Conduction electrons in Ba7PdB6O18 [R-3, No. 148] was studied in HSE06 with spin–orbit coupling (remark: The electrons are so heavy that they may hop rather than move in bands, which the calculation assumes), where its Seebeck coefficient at room temperature and a carrier concentration of 1e+18 cm⁻³ equals -777 uV/K, its Seebeck coefficient at room temperature and a carrier concentration of 1e+19 cm⁻³ equals -578 uV/K, its Seebeck coefficient at room temperature and a carrier concentration of 1e+20 cm⁻³ equals -379 uV/K and its Seebeck coefficient at room temperature and a carrier concentration of 1e+21 cm⁻³ equals -174 uV/K.